DFT results

formula & symmetry & case & functional & result \\
\hline
NiV2Se4 & - & (010) film, about 8 Å thick, with Te for the outermost Se & DFT-PBEsol & density of states within about 0.2 eV of the Fermi level 0.750 states/eV per atom; spin polarisation near the Fermi level 6.05 %; largest spin moment on one atom 0.992 μB \\
LaIrZn & #189 & - & DFT-r2SCAN & density of states within about 0.4 eV of the Fermi level 0.471 states/eV per atom \\